scission of Mo(CO)6* into Mo(CO)5* and CO* on Si-terminated MoSi2 (112) in its tetragonal form, precovered with 4.8 CH3 per nm², 1.65 nm² cell by rev-vdW-DF2 (remark: this method missed its lab check on clean surfaces' barriers; the surface itself rearranges; the layer rearranges into a higher form than its reference, and a lower one may exist) -> ETS − EIS, with the adsorbed reactant as initial state 2.82 eV, transition-state energy relative to the gas-phase reactant 2.50 eV
reaction Al(iPr-amd)(CH3)2* → Al(CH3)2* + iPr-amd* on Al/Cu-terminated θ-CuAl2(101), iPr-amd: N,N'-diisopropylacetamidinate by optB88-vdW//rev-vdW-DF2 (remark: the same calculation in rev-vdW-DF2 missed its lab check) -> ETS − EIS, with the adsorbed reactant as initial state 0.19 eV, transition-state energy relative to the gas-phase reactant -0.95 eV